Computed values

r2SCAN predicts that AuCu (Pm-3m, no. 221) (ε_biax = -2.4% in the (001) plane) has a crystallographic density Dx of 14.82 g/cm³, a mean nearest-neighbor separation of 2.670 Å, a d_min(Au–first shell) of 2.670 Å, a first-shell Au bond distance (max.) of 2.670 Å and a lattice strain Δd/d0 of the (001) planes of 5.523 %. As measured, unstrained AuCu (tetra-auricupride, P4/mmm) has a density of 15.03 g/cm³.
r2SCAN predicts that Re3VS4Te4 (R3m, no. 160) has a crystallographic density Dx of 7.954 g/cm³, a mean nearest-neighbor separation of 2.461 Å, a cell parameter a of 7.063 Å, a unit-cell parameter c of 18.10 Å and a mean V-site bond distance (CN = 6) of 2.513 Å.